Computed values

## ScGeSe (P4/nmm, No. 129), (100)-oriented surface, thickness t = 7.3 Å
GGA-PBEsol results
remark: doubtful: the gap is so narrow that the bands may be crossed or inverted
calculated E_gap: 0.09 eV

## La₃FeAu (C2/m, No. 12), (010)-oriented surface, thickness t = 3.8 Å
HISS results
calculated E_gap: 0.00 eV